Formula, Symmetry, Theory, Remark, Result
orthorhombic Th₂CoB₁₀, Pbam, r2SCAN meta-GGA, -, real part of the relative permittivity at 633 nm 3.5; imaginary part of the dielectric function at 633 nm 10
V9Mo2, C2/m, r2SCAN meta-GGA, "metallic, and in good metals electrons carry most of the heat", B/G ratio 5.03; P-wave velocity VP 5.88 km/s; transverse sound velocity 2.33 km/s; mean acoustic wave velocity 2.64 km/s; T_Debye 329 K; minimum phonon thermal conductivity 1.0 W/mK